First-principles data

With DFT-PBEsol, we obtain for CuInSSe(11-20) surface in P3m1, trigonal (slab thickness = 4.0 Å) an ionization potential of 5.12 eV.
Calculations on KSn2AsBr2(11-20) surface in P-6m2, hexagonal (slab thickness = 6.3 Å) with MACE-MPA-0 (machine-learned potential) yield a surface energy of 0.25 J/m².
Calculations on the neutral point defect V_In (next to 2 In and 6 Ta) in Ta6In5 in P63/mmc, hexagonal (44-atom simulation cell) with DFT-r2SCAN (remark: doubtful: the average over energy may be far from the value at the Fermi level itself, and can even change the other way) yield a density of states within about 0.4 eV of the Fermi level of 0.503 states/eV per atom.
Calculations on the point defect C_N (site 2 of 2) in BN in P-6m2, hexagonal (site fraction 1/18) with rev-vdW-DF2 yield a lattice constant a of 2.522 Å, a lattice constant c of 6.455 Å, a mean distance from the doped site to its 3 nearest neighbours of 1.506 Å and a change in volume per atom of 0.486 %.
With DFT-PBE, we obtain for ordered W0.5Mo0.5(100) surface in Cmmm, orthorhombic (slab thickness = 9.4 Å) (remark: doubtful: it includes the strain energy of another functional's geometry) a surface energy of 3.65 J/m².
Calculations on Ba2ScGaO4F2 in I4/mmm with DFT (LDA) yield a density of 6.265 g/cm³, a mean distance to the nearest neighbour of 2.146 Å, a lattice constant a of 5.634 Å, a lattice constant c of 8.206 Å, a mean distance from Ga to its 6 nearest neighbours of 1.974 Å and a mean distance from Sc to its 6 nearest neighbours of 2.049 Å.
When Mo (Im-3m) is measured, the mean surface energy is 1.96 J/m² (at melting point). Calculations on Mo(001) surface (slab thickness = 6.3 Å) with DFT (LDA) (remark: doubtful: it includes the strain energy of another functional's geometry) yield a surface energy of 3.63 J/m².
With PBE+D3(BJ), we obtain for a free-standing 2D crystal of NbSTe in R3m, rhombohedral (thickness of 2 layers) a density of states within about 0.2 eV of the Fermi level of 0.865 states/eV per atom.